Calculated properties

Task: estimate the HSE06 result for Mg on Si's site in 4H-SiC in P63mc (4H polytype, charge +1, spin 3/2, on the quasi-cubic site of Si, about C3v symmetry, nucleus: C with 4 Si at 1.90 to 1.92 Å, 3.15 Å from the atom with the most spin).
Answer: principal ¹³C hyperfine value (smallest in size) 0.28 MHz, principal ¹³C hyperfine value (middle in size) 2.98 MHz, principal ¹³C hyperfine value (largest in size) 2.98 MHz and core-polarization part of the isotropic ¹³C hyperfine coupling -2.60 MHz